formula	symmetry	functional	net spin moment [μB/atom]
Mn2O3 (manganese(III) oxide)	C2/c	r2SCAN+U	0.00